Relaxed structures from a DFT study of these cases:
- an N vacancy with added 2 H near the interface of Al2O3 on GaN(0001)
- an N vacancy near the interface of Al2O3 on GaN(0001)

They can include metastable forms and reference structures, such as a clean host or a free molecule. Learned potentials proposed many of the starting structures, and made any amorphous part.

A periodic cell (Al52Ga75H6N74O79, charge -1), relaxed in r2SCAN:
286
Lattice="11.4785 0 0 -0.4415 11.47 0 -0.3313 -0.3754 23.6772" pbc="T T T"
N 7.867 5.498 0.027
N 0.804 10.076 0.044
N 8.739 2.458 0.102
N 2.537 3.992 0.052
N 10.941 4.774 0.082
N 4.769 6.259 0.136
N 6.978 8.556 0.143
N 6.549 0.187 0.224
N 0.344 1.677 0.191
N 1.702 7.057 0.223
N 3.926 9.392 0.159
N 10.066 7.831 0.296
N 9.166 10.888 0.286
Ga 5.163 1.491 0.683
Ga 2.161 2.196 0.716
Ga 7.356 3.741 0.678
Ga 1.217 5.22 0.739
Ga 10.478 3 0.762
Ga 4.308 4.477 0.753
Ga 9.583 5.999 0.799
Ga 6.564 6.753 0.772
Ga 3.517 7.591 0.757
Ga 5.689 9.841 0.817
Ga 2.554 10.63 0.753
Ga 10.979 11.327 0.817
Ga 8.31 0.734 0.855
Ga 0.366 8.341 0.854
Ga 8.7 9.081 0.894
N 1.194 5.209 2.643
N 5.181 1.456 2.667
N 2.109 2.207 2.679
N 10.495 2.951 2.705
N 7.385 3.733 2.673
N 4.287 4.513 2.714
N 9.608 6.01 2.739
N 6.541 6.797 2.727
N 3.509 7.611 2.664
N 5.683 9.879 2.744
N 2.542 10.627 2.711
N 8.299 0.695 2.775
N 0.405 8.275 2.805
N 8.748 9.087 2.808
N 10.971 11.348 2.752
Ga 5.62 3.237 3.342
Ga 1.775 6.961 3.263
Ga 6.517 0.207 3.372
Ga 3.423 0.944 3.358
Ga 0.352 1.685 3.369
Ga 8.722 2.489 3.376
Ga 2.516 3.997 3.389
Ga 10.932 4.732 3.374
Ga 7.839 5.504 3.364
Ga 4.762 6.301 3.355
Ga 10.078 7.785 3.414
Ga 6.973 8.58 3.41
Ga 3.902 9.388 3.357
Ga 9.188 10.883 3.412
Ga 0.81 10.075 3.454
H 2.23 6.429 4.672
N 6.533 0.245 5.317
N 3.394 0.963 5.313
N 0.33 1.679 5.323
N 8.711 2.479 5.328
N 5.597 3.262 5.3
N 2.456 4.048 5.346
N 10.851 4.697 5.309
N 7.815 5.522 5.313
N 4.753 6.338 5.315
N 10.008 7.805 5.343
N 3.971 9.498 5.296
N 6.967 8.612 5.352
N 0.758 10.052 5.381
N 9.176 10.893 5.356
H 2.037 8.052 5.616
Ga 5.16 1.473 5.948
Ga 4.242 4.545 5.925
Ga 8.294 0.704 5.971
Ga 2.072 2.25 5.977
Ga 10.488 2.948 5.978
Ga 7.375 3.747 5.952
Ga 1.051 5.491 5.991
Ga 9.587 6.015 5.959
Ga 6.531 6.817 5.956
Ga 3.544 7.72 5.951
Ga 8.75 9.101 5.982
Ga 5.69 9.942 5.967
Ga 2.52 10.627 5.966
Ga -0.52 11.356 5.998
Ga 0.367 8.071 6.077
N 8.287 0.677 7.927
N 5.165 1.46 7.9
N 2.085 2.202 7.944
N 10.503 2.954 7.948
N 7.399 3.745 7.907
N 4.297 4.523 7.876
N 9.594 6.022 7.923
N 6.535 6.825 7.904
N 3.437 7.584 7.907
N 8.757 9.098 7.939
N 5.635 9.9 7.918
N 2.527 10.632 7.926
N -0.083 -0.086 7.961
N 1.2 5.244 8.04
N 0.324 8.329 8.033
Ga 8.726 2.461 8.545
Ga 5.616 3.247 8.502
Ga 2.553 3.981 8.546
Ga 4.761 6.305 8.493
Ga 6.973 8.627 8.522
Ga 3.86 9.379 8.545
Ga 6.505 0.221 8.563
Ga 3.41 0.935 8.577
Ga 0.338 1.677 8.628
Ga 10.891 4.749 8.593
Ga 7.833 5.533 8.559
Ga 1.667 7.053 8.578
Ga 10.05 7.788 8.607
Ga 0.781 10.093 8.62
Ga 9.19 10.886 8.585
N 5.623 3.262 10.436
N 4.775 6.327 10.421
N 6.479 0.261 10.514
N 3.393 0.931 10.543
N 8.729 2.459 10.488
N 2.602 3.974 10.524
N 7.804 5.539 10.528
N 6.982 8.673 10.458
N 3.85 9.384 10.491
N 9.209 10.894 10.538
N 0.337 1.644 10.636
N 10.857 4.748 10.578
N 1.699 7.036 10.584
N 10.053 7.754 10.566
N 0.798 10.034 10.597
Ga 1.218 5.218 10.991
Ga 10.465 2.933 11.145
Ga 7.382 3.726 11.052
Ga 4.368 4.564 11.074
Ga 6.504 6.875 11.072
Ga 3.483 7.594 11.092
Ga 8.766 9.117 11.101
Ga 5.628 9.932 11.061
Ga 8.273 0.677 11.182
Ga 5.135 1.532 11.171
Ga 2.117 2.218 11.206
Ga 0.335 8.245 11.246
Ga 2.533 10.622 11.212
Ga 9.524 6.021 11.285
Ga -0.516 11.281 11.302
H 8.303 0.627 12.717
O 1.098 5.029 12.836
O 6.579 7.388 12.842
O 7.31 3.38 12.883
O 4.768 4.788 12.924
O 3.88 7.517 12.899
O 9.064 8.976 12.936
O 5.343 10 12.884
O 4.785 1.948 12.953
O 1.828 2.451 13.054
O 10.389 3.002 13.092
O 9.02 6.136 13.149
O -0.257 10.72 13.105
O 2.559 10.851 13.105
O 0.217 7.867 13.174
Al 5.599 3.322 13.745
Al 8.136 7.679 13.665
Al 0.505 3.592 13.785
Al 5.295 8.384 13.807
Al 8.723 2.908 13.885
Al 4.02 6.074 13.922
Al 0.831 6.383 13.926
Al 4.172 10.892 13.935
Al 10.567 9.211 14.068
Al 1.128 11.158 14.305
Al 2.837 2.416 14.531
O 8.64 1.338 14.757
O -0.299 5.247 14.826
O 2.416 6.208 14.764
Al 9.333 5.741 14.919
O 6.961 8.622 14.863
O 5.52 0.475 15.016
O 4.11 3.612 15.004
O 4.249 9.421 14.976
O 5.075 6.858 15.072
O 9.644 7.63 15.114
O 0.405 0.803 15.164
O 3.024 0.769 15.242
O 6.636 2.985 15.236
O 8.969 4.019 15.19
O 0.717 9.65 15.241
O 9.44 10.249 15.227
Al 10.135 0.507 15.362
O 1.347 3.165 15.366
Al 7.01 1.18 15.592
O 7.522 5.943 15.666
Al 7.958 9.641 15.949
Al 6.496 7.32 16.131
Al 7.456 4.223 16.297
Al 4.483 0.848 16.503
Al 2.412 6.494 16.512
Al 0.616 1.973 16.629
Al -0.164 5.055 16.624
O 7.243 11.095 16.557
Al 4.346 3.971 16.731
Al 4.065 9.159 16.663
O 10.315 1.431 16.844
O 0.747 6.471 16.931
O 2.576 8.221 16.85
Al 0.979 9.13 16.895
O 9.727 5.826 16.963
Al 9.623 7.614 17.024
O 7.97 8.275 17.092
O 6.138 1.442 17.212
O 3.812 2.379 17.292
O 5.922 4.529 17.38
O 3.237 5.227 17.418
O 5.324 8.06 17.354
O 10.775 8.905 17.439
O -0.034 3.546 17.508
O 3.971 10.755 17.457
O 8.5 3.819 17.778
Al 9.562 2.461 18.027
Al 7.143 0.372 18.078
O 1.485 1.39 18.109
O 1.559 9.868 18.48
Al 9.063 5.363 18.695
O 8.489 1.191 18.761
Al 3.325 2.334 18.989
O 9.703 7.227 19.001
Al 5.075 7.684 19.07
Al 10.271 9.304 19.124
Al 1.53 -0.009 19.21
Al 5.899 4.646 19.212
O 5.904 10.796 19.248
O 2.138 3.68 19.335
O 8.68 10.125 19.342
O -0.63 11.02 19.322
Al 0.313 3.462 19.378
Al 2.929 5.326 19.369
O 4.651 6.018 19.428
O 3.747 8.819 19.425
Al 4.087 10.662 19.355
O 10.561 2.195 19.505
O 10.707 4.957 19.453
O 1.68 6.648 19.466
O 3.388 0.609 19.584
Al 9.858 0.501 19.679
O 4.819 3.274 19.672
O 7.541 5.226 19.7
Al 1.943 8.453 19.651
Al -0.19 6.668 19.811
O 6.508 8.097 19.933
Al 7.114 9.693 19.864
O 0.119 8.503 20.078
O 1.582 -0.274 21.144
O 6.726 2.067 21.337
O 0.542 3.619 21.295
O 3.052 5.129 21.289
O 3.982 10.638 21.309
O 9.321 0.626 21.41
O 3.409 2.282 21.528
O 5.818 4.768 21.508
O 10.788 6.318 21.549
O 2.047 8.661 21.467
Al 5.246 2.935 21.565
O 8.953 3.849 21.555
O 7.247 9.763 21.632
Al 3.165 0.46 21.69
Al 7.611 5.136 21.653
O 8.035 6.926 21.724
O 4.838 7.647 21.729
O 10.031 9.265 21.736
Al 0.482 9.595 21.776
Al 8.341 2.128 21.896
Al 2.24 3.637 21.855
Al 10.601 4.511 21.886
Al 6.643 8.072 21.891
Al 4.49 5.894 21.959
Al 3.677 9.018 21.993
Al 9.644 7.527 22.15
Al 8.77 10.479 22.15
H -0.001 1.272 22.847
H 6.252 -0.203 22.88
H 1.346 6.731 22.881
N 5.26 2.871 23.644
N 3.097 0.516 23.653

A periodic cell (Al52Ga75H6N74O79, charge +1), relaxed in r2SCAN:
286
Lattice="11.4785 0 0 -0.4415 11.47 0 -0.3313 -0.3754 23.6772" pbc="T T T"
N 7.883 5.488 0.022
N 0.809 10.087 0.033
N 8.757 2.457 0.106
N 2.536 4.002 0.07
N 10.968 4.78 0.114
N 4.788 6.247 0.112
N 6.985 8.556 0.137
N 3.934 9.396 0.144
N 6.561 0.183 0.223
N 0.352 1.681 0.202
N 1.709 7.063 0.23
N 10.061 7.827 0.286
N 9.174 10.887 0.286
Ga 5.172 1.483 0.666
Ga 2.17 2.198 0.709
Ga 7.367 3.733 0.661
Ga 4.325 4.464 0.721
Ga 6.585 6.747 0.736
Ga 3.545 7.587 0.698
Ga 2.559 10.629 0.729
Ga 8.321 0.733 0.847
Ga 10.489 3.003 0.765
Ga 1.236 5.236 0.771
Ga 9.592 5.996 0.792
Ga 0.354 8.359 0.806
Ga 5.697 9.838 0.797
Ga 10.984 11.33 0.807
Ga 8.703 9.082 0.879
N 3.552 7.589 2.615
N 5.188 1.436 2.662
N 2.117 2.215 2.688
N 10.519 2.965 2.72
N 7.399 3.719 2.668
N 4.306 4.484 2.69
N 1.24 5.281 2.735
N 9.627 6.002 2.742
N 6.574 6.786 2.699
N 5.685 9.867 2.741
N 2.546 10.617 2.707
N 8.309 0.688 2.776
N 0.382 8.305 2.764
N 8.751 9.082 2.803
N 10.98 11.349 2.757
Ga 1.788 7.067 3.146
Ga 3.431 0.938 3.341
Ga 5.639 3.211 3.321
Ga 7.856 5.485 3.344
Ga 4.814 6.257 3.275
Ga 3.908 9.375 3.311
Ga 6.525 0.194 3.355
Ga 0.36 1.682 3.365
Ga 8.737 2.482 3.365
Ga 2.547 3.995 3.378
Ga 10.947 4.743 3.394
Ga 10.07 7.779 3.395
Ga 6.979 8.566 3.384
Ga 0.813 10.076 3.43
Ga 9.195 10.874 3.398
H 2.324 7.226 4.719
N 4.817 6.244 5.241
N 6.513 0.187 5.312
N 3.389 0.936 5.312
N 0.339 1.642 5.326
N 8.715 2.451 5.322
N 5.604 3.214 5.289
N 2.457 4.088 5.342
N 10.872 4.69 5.336
N 7.822 5.487 5.3
N 9.993 7.772 5.337
N 6.954 8.586 5.337
N 3.89 9.37 5.296
N 0.792 9.944 5.382
N 9.188 10.863 5.35
Ga 3.555 7.546 5.747
Ga 5.164 1.439 5.939
Ga 7.378 3.716 5.942
Ga 4.271 4.494 5.91
Ga 6.552 6.787 5.93
Ga 5.649 9.883 5.934
Ga 8.293 0.67 5.951
Ga 2.067 2.248 5.963
Ga 10.489 2.918 5.979
Ga 9.568 5.984 5.962
Ga 8.737 9.081 5.972
Ga 2.521 10.603 5.955
Ga -0.508 11.306 5.996
Ga 1.051 5.441 6.052
Ga 0.318 8.041 6.052
N 3.256 7.38 7.688
H 3.084 8.382 7.774
N 8.304 0.669 7.909
N 5.158 1.451 7.896
N 2.067 2.204 7.928
N 10.488 2.923 7.944
N 7.387 3.735 7.898
N 4.277 4.524 7.861
N 9.569 6.007 7.924
N 6.506 6.828 7.88
N 8.745 9.086 7.928
N 5.662 9.914 7.897
N 2.524 10.624 7.93
N -0.07 -0.117 7.955
N 1.136 5.184 8.036
N 0.304 8.304 8.015
Ga 8.717 2.451 8.547
Ga 5.608 3.247 8.5
Ga 4.755 6.294 8.472
Ga 6.976 8.614 8.53
Ga 6.549 0.264 8.563
Ga 3.389 0.986 8.583
Ga 0.324 1.657 8.634
Ga 2.537 3.973 8.552
Ga 10.834 4.707 8.615
Ga 7.808 5.523 8.562
Ga 1.53 6.96 8.61
Ga 10.018 7.772 8.614
Ga 0.765 10.062 8.646
Ga 9.194 10.87 8.584
Ga 3.998 9.768 8.724
N 5.608 3.263 10.425
N 4.748 6.344 10.383
N 6.472 0.258 10.507
N 3.382 0.927 10.538
N 8.719 2.452 10.485
N 2.586 3.973 10.514
N 7.78 5.538 10.523
N 6.974 8.673 10.456
N 3.858 9.402 10.54
N 9.204 10.885 10.53
N 0.329 1.633 10.632
N 10.838 4.738 10.585
N 1.681 7.024 10.571
N 10.043 7.743 10.563
N 0.792 10.017 10.603
Ga 1.197 5.2 11.017
Ga 7.371 3.72 11.055
Ga 4.355 4.566 11.068
Ga 6.486 6.875 11.08
Ga 3.463 7.587 11.093
Ga 8.765 9.111 11.111
Ga 5.672 9.94 11.13
Ga 8.274 0.674 11.19
Ga 5.128 1.535 11.178
Ga 2.103 2.217 11.217
Ga 10.454 2.92 11.165
Ga 9.502 6.015 11.301
Ga 0.315 8.233 11.273
Ga 2.499 10.636 11.254
Ga -0.529 11.273 11.317
H 8.283 0.59 12.721
O 1.098 5.029 12.846
O 6.565 7.409 12.835
O 4.772 1.953 12.948
O 7.304 3.371 12.875
O 4.773 4.801 12.9
O 3.87 7.521 12.885
O 9.058 8.971 12.936
O 5.328 10.022 12.915
O 1.824 2.451 13.051
O 10.383 3 13.093
O 9.006 6.136 13.148
O -0.262 10.713 13.105
O 2.542 10.843 13.11
O 0.214 7.854 13.169
Al 5.596 3.324 13.748
Al 8.123 7.68 13.679
Al 0.499 3.593 13.804
Al 5.28 8.397 13.831
Al 8.713 2.913 13.897
Al 4.019 6.075 13.919
Al 0.831 6.381 13.948
Al 4.143 10.92 13.974
Al 10.556 9.203 14.09
Al 1.116 11.147 14.321
Al 2.843 2.411 14.53
O 8.645 1.337 14.749
O -0.297 5.235 14.829
O 2.423 6.21 14.762
Al 9.331 5.746 14.927
O 6.953 8.632 14.864
O 5.535 0.49 15.022
O 4.114 3.626 14.986
O 4.231 9.433 14.988
O 5.073 6.871 15.061
O 9.643 7.636 15.106
O 3.053 0.747 15.213
O 0.411 0.795 15.181
O 6.644 2.991 15.228
O 8.968 4.027 15.191
O 0.704 9.63 15.236
O 9.433 10.254 15.227
Al 10.135 0.511 15.376
O 1.361 3.153 15.363
Al 7.024 1.188 15.602
O 7.52 5.954 15.652
Al 7.951 9.652 15.955
Al 6.494 7.326 16.138
Al 7.455 4.233 16.297
Al 4.505 0.857 16.511
Al 2.418 6.506 16.512
Al 0.618 1.986 16.639
Al -0.162 5.076 16.635
O 7.251 11.11 16.568
Al 4.345 3.983 16.721
Al 4.064 9.171 16.679
O 10.317 1.455 16.844
O 0.74 6.513 16.893
O 2.583 8.227 16.857
Al 0.973 9.109 16.894
O 9.725 5.836 16.957
Al 9.617 7.622 17.031
O 7.963 8.279 17.09
O 6.149 1.46 17.218
O 3.81 2.386 17.265
O 5.92 4.542 17.372
O 3.232 5.232 17.416
O 5.32 8.06 17.356
O 10.765 8.916 17.437
O -0.008 3.566 17.507
O 3.98 10.769 17.466
O 8.501 3.829 17.775
Al 9.553 2.468 18.035
Al 7.146 0.386 18.09
O 1.509 1.404 18.112
O 1.559 9.868 18.473
Al 9.063 5.37 18.696
O 8.493 1.201 18.774
Al 3.297 2.33 18.956
O 9.701 7.23 19.002
Al 5.077 7.687 19.074
Al 10.275 9.318 19.119
Al 1.537 -0.008 19.205
Al 5.898 4.639 19.206
O 2.137 3.685 19.341
O 5.91 10.805 19.255
O -0.623 11.032 19.314
Al 0.314 3.475 19.381
O 10.711 4.968 19.448
Al 2.925 5.329 19.368
O 4.65 6.019 19.442
O 3.753 8.828 19.435
O 8.687 10.135 19.351
Al 4.096 10.675 19.362
O 10.567 2.206 19.502
O 1.677 6.653 19.451
O 3.39 0.619 19.592
Al 1.945 8.457 19.643
Al 9.868 0.51 19.682
O 4.811 3.266 19.659
O 7.543 5.219 19.7
Al -0.19 6.674 19.812
O 6.514 8.103 19.93
Al 7.12 9.7 19.863
O 0.118 8.511 20.077
O 1.586 -0.27 21.142
O 6.742 2.071 21.338
O 0.544 3.622 21.305
O 3.044 5.138 21.292
O 3.989 10.65 21.312
O 9.339 0.632 21.417
Al 5.251 2.927 21.54
O 5.825 4.755 21.501
O 2.048 8.661 21.463
O 3.415 2.29 21.553
O 8.973 3.853 21.57
Al 7.619 5.128 21.635
O 10.798 6.32 21.557
O 7.252 9.766 21.634
Al 3.167 0.469 21.677
O 8.034 6.919 21.72
O 4.845 7.65 21.727
O 10.035 9.264 21.741
Al 0.483 9.598 21.756
Al 8.358 2.13 21.892
Al 2.242 3.643 21.855
Al 10.616 4.517 21.903
Al 4.502 5.892 21.924
Al 6.649 8.074 21.875
Al 3.684 9.023 21.967
Al 9.64 7.526 22.134
Al 8.777 10.481 22.143
H 6.266 -0.208 22.878
H 0.003 1.276 22.858
H 1.339 6.704 22.887
N 5.275 2.859 23.64
N 3.101 0.517 23.655

A periodic cell (Al52Ga75H6N74O79, charge -1), relaxed in r2SCAN:
286
Lattice="11.4785 0 0 -0.4415 11.47 0 -0.3313 -0.3754 23.6772" pbc="T T T"
N 7.864 5.502 0.033
N 0.8 10.08 0.035
N 8.734 2.457 0.1
N 2.535 3.994 0.05
N 10.936 4.777 0.085
N 4.76 6.262 0.147
N 6.975 8.554 0.147
N 6.543 0.182 0.222
N 0.339 1.681 0.177
N 1.695 7.056 0.221
N 3.919 9.38 0.166
N 10.063 7.833 0.294
N 9.159 10.886 0.282
Ga 5.164 1.491 0.678
Ga 2.158 2.194 0.702
Ga 7.356 3.744 0.679
Ga 1.214 5.223 0.741
Ga 2.553 10.631 0.742
Ga 10.473 3.002 0.755
Ga 4.307 4.477 0.754
Ga 9.581 6.004 0.805
Ga 6.557 6.753 0.78
Ga 3.5 7.583 0.78
Ga 0.364 8.345 0.847
Ga 5.683 9.836 0.82
Ga 10.972 11.332 0.801
Ga 8.304 0.732 0.852
Ga 8.697 9.079 0.897
N 1.197 5.215 2.646
N 5.188 1.46 2.662
N 2.108 2.2 2.666
N 10.49 2.953 2.698
N 7.39 3.742 2.674
N 4.289 4.511 2.715
N 9.614 6.022 2.749
N 6.529 6.796 2.736
N 3.478 7.597 2.693
N 5.674 9.871 2.747
N 2.549 10.635 2.694
N 10.962 11.363 2.735
N 8.293 0.693 2.772
N 0.405 8.302 2.793
N 8.749 9.086 2.813
Ga 3.433 0.947 3.344
Ga 5.627 3.241 3.341
Ga 1.75 6.984 3.323
Ga 6.512 0.199 3.372
Ga 0.349 1.692 3.36
Ga 8.717 2.488 3.369
Ga 2.522 3.985 3.36
Ga 10.933 4.732 3.363
Ga 7.841 5.515 3.374
Ga 4.749 6.302 3.382
Ga 10.097 7.801 3.424
Ga 6.972 8.578 3.412
Ga 3.89 9.382 3.363
Ga 0.815 10.109 3.421
Ga 9.187 10.886 3.406
H 2.024 6.29 4.732
N 6.523 0.222 5.316
N 3.431 0.971 5.298
N 0.327 1.706 5.318
N 8.696 2.467 5.322
N 5.619 3.274 5.299
N 2.51 3.953 5.33
N 10.847 4.671 5.304
N 7.832 5.556 5.322
N 4.666 6.372 5.329
N 3.934 9.476 5.292
N 0.784 10.201 5.344
N 10.148 7.838 5.357
N 6.991 8.606 5.351
N 9.178 10.894 5.351
Ga 5.185 1.483 5.946
Ga 7.393 3.77 5.948
Ga 4.268 4.559 5.926
Ga 6.473 6.827 5.946
Ga 3.192 7.754 5.903
Ga 11.38 -0.066 6.001
Ga 8.279 0.687 5.966
Ga 2.091 2.185 5.984
Ga 10.457 2.93 5.979
Ga 1.115 5.13 6.019
Ga 9.635 6.055 5.957
Ga 0.582 8.348 6.041
Ga 8.793 9.084 5.973
Ga 5.666 9.902 5.958
Ga 2.559 10.665 5.963
H 0.759 6.663 6.097
N 8.287 0.671 7.922
N 5.173 1.462 7.898
N 2.091 2.187 7.949
N 10.501 2.945 7.947
N 7.41 3.748 7.903
N 4.302 4.516 7.876
N 9.612 6.026 7.918
N 6.529 6.821 7.895
N 3.407 7.576 7.909
N 8.762 9.094 7.928
N 5.629 9.889 7.911
N 2.534 10.639 7.925
N -0.082 -0.085 7.963
N 1.214 5.198 8.036
N 0.342 8.348 8.02
Ga 8.723 2.454 8.545
Ga 5.629 3.249 8.499
Ga 7.84 5.542 8.543
Ga 4.746 6.316 8.47
Ga 6.975 8.622 8.506
Ga 3.853 9.359 8.532
Ga 6.504 0.208 8.554
Ga 3.425 0.93 8.587
Ga 0.34 1.674 8.637
Ga 2.578 3.956 8.571
Ga 10.888 4.74 8.596
Ga 1.659 7.043 8.571
Ga 10.071 7.798 8.583
Ga 0.793 10.103 8.634
Ga 9.19 10.881 8.58
N 5.63 3.26 10.432
N 4.776 6.322 10.409
N 6.986 8.67 10.446
N 6.482 0.253 10.505
N 3.399 0.928 10.549
N 8.73 2.454 10.487
N 2.607 3.964 10.536
N 7.81 5.539 10.516
N 3.848 9.379 10.485
N 9.213 10.891 10.533
N 0.342 1.642 10.642
N 10.861 4.741 10.575
N 1.691 7.023 10.578
N 10.061 7.754 10.552
N 0.803 10.035 10.605
Ga 7.388 3.728 11.048
Ga 1.22 5.209 10.998
Ga 10.465 2.928 11.147
Ga 4.378 4.563 11.071
Ga 6.504 6.874 11.056
Ga 3.482 7.586 11.078
Ga 8.77 9.111 11.089
Ga 5.628 9.924 11.05
Ga 8.273 0.67 11.178
Ga 5.147 1.527 11.166
Ga 2.123 2.209 11.22
Ga 0.337 8.24 11.243
Ga 2.541 10.617 11.217
Ga 9.527 6.024 11.273
Ga -0.516 11.278 11.305
H 8.3 0.62 12.713
O 1.095 5.025 12.839
O 6.579 7.385 12.83
O 4.805 1.934 12.946
O 7.312 3.385 12.88
O 4.763 4.781 12.924
O 3.877 7.512 12.888
O 9.067 8.973 12.927
O 5.345 9.995 12.875
O 1.826 2.448 13.065
O 10.385 2.999 13.091
O 9.023 6.135 13.141
O -0.257 10.72 13.107
O 2.561 10.853 13.11
O 0.218 7.865 13.171
Al 5.597 3.315 13.741
Al 8.135 7.677 13.654
Al 0.498 3.591 13.789
Al 5.294 8.378 13.797
Al 8.718 2.907 13.885
Al 4.016 6.072 13.915
Al 0.829 6.382 13.926
Al 4.18 10.887 13.927
Al 10.566 9.209 14.065
Al 1.127 11.159 14.309
Al 2.821 2.418 14.551
O 8.634 1.335 14.753
O -0.302 5.245 14.825
O 2.415 6.205 14.762
Al 9.33 5.74 14.913
O 6.962 8.618 14.854
O 5.511 0.472 15.018
O 4.107 3.601 15.006
O 4.252 9.417 14.968
O 5.076 6.855 15.062
O 9.645 7.627 15.109
O 0.398 0.804 15.165
O 6.636 2.982 15.232
O 8.97 4.017 15.189
O 0.714 9.651 15.242
O 9.437 10.247 15.222
O 3.011 0.772 15.254
Al 10.129 0.505 15.361
O 1.334 3.169 15.374
Al 7.004 1.177 15.59
O 7.521 5.94 15.659
Al 7.955 9.638 15.943
Al 6.495 7.317 16.123
Al 7.455 4.221 16.294
Al 4.476 0.846 16.505
Al 2.409 6.491 16.51
Al 0.605 1.969 16.634
Al -0.169 5.051 16.623
O 7.238 11.091 16.553
Al 4.343 3.967 16.732
Al 4.063 9.156 16.656
O 10.305 1.429 16.843
O 2.573 8.219 16.845
O 0.744 6.466 16.929
Al 0.977 9.13 16.895
O 9.724 5.825 16.963
Al 9.621 7.612 17.019
O 7.968 8.272 17.085
O 6.134 1.44 17.21
O 3.808 2.378 17.3
O 5.322 8.056 17.347
O 5.92 4.528 17.375
O 3.233 5.224 17.416
O 10.772 8.903 17.438
O -0.043 3.543 17.511
O 3.967 10.751 17.454
O 8.495 3.818 17.778
Al 9.555 2.46 18.029
Al 7.138 0.368 18.075
O 1.474 1.385 18.109
O 1.557 9.866 18.479
Al 9.059 5.363 18.695
O 8.483 1.189 18.761
Al 3.333 2.336 19.002
O 9.7 7.228 19.001
Al 5.072 7.681 19.064
Al 10.264 9.298 19.123
Al 1.523 -0.012 19.208
Al 5.899 4.648 19.206
O 5.898 10.792 19.245
O 2.136 3.678 19.338
O 8.672 10.122 19.34
O -0.637 11.014 19.322
Al 0.309 3.459 19.38
Al 2.926 5.326 19.368
O 4.648 6.016 19.422
O 3.744 8.813 19.419
Al 4.082 10.656 19.351
O 10.554 2.192 19.507
O 10.703 4.956 19.455
O 1.677 6.645 19.464
O 3.388 0.607 19.583
Al 1.941 8.45 19.65
Al 9.852 0.497 19.677
O 4.823 3.277 19.674
O 7.538 5.225 19.701
Al -0.194 6.666 19.811
O 6.503 8.094 19.931
Al 7.108 9.689 19.863
O 0.116 8.502 20.077
O 1.58 -0.275 21.138
O 6.723 2.067 21.337
O 0.537 3.619 21.296
O 3.051 5.132 21.289
O 3.977 10.629 21.308
O 9.314 0.624 21.409
O 3.406 2.283 21.521
O 5.814 4.772 21.517
O 10.785 6.318 21.549
O 2.044 8.658 21.465
Al 5.246 2.94 21.567
O 8.948 3.85 21.558
O 7.239 9.76 21.631
Al 3.165 0.458 21.681
Al 7.607 5.137 21.657
O 8.031 6.926 21.723
O 4.835 7.645 21.731
O 10.024 9.264 21.731
Al 0.478 9.594 21.77
Al 8.337 2.127 21.895
Al 2.237 3.639 21.852
Al 10.597 4.513 21.888
Al 6.638 8.07 21.893
Al 4.484 5.895 21.97
Al 3.672 9.012 21.999
Al 9.639 7.527 22.149
Al 8.762 10.476 22.147
H -0.008 1.28 22.834
H 6.247 -0.213 22.878
H 1.348 6.731 22.879
N 3.098 0.516 23.643
N 5.259 2.874 23.643
